Simulation summary

## RbAgCl2 in R-3m
r2SCAN results
electronic dielectric permittivity εel (r2SCAN meta-GGA): 2.25